At the r²SCAN+rVV10 level, the GeH$_{4}$/monoclinic ZrO$_{2}$($\bar{1}$11) adsorption system, bare surface (non-dissociative adsorption, θ = 0.75 nm⁻²) (remark: not checked against measurements) shows a ΔE$_{ads}$ (negative means binding) of -0.45 eV. At the LAK on r²SCAN geometries level, a Zn atom (bonded to 4 O; 2.54 Å from the defect) at interstitial H (charge -1; as a hydroxyl; nearest metals Zn at 2.4 Å, Zn at 2.5 Å, Zn at 2.6 Å, In at 3.1 Å and Ga at 3.3 Å) in amorphous InGaZnO4 of low density (5.24 g/cm³) (remark: such values missed their lab check; a learned potential made the glass; metals trap two of the electrons, and in HSE06 such forms are almost never as stable as charge +1; includes a lasting rearrangement of the glass) shows a nuclear quadrupole coupling constant C_Q of ⁶⁷Zn of 30.6 MHz.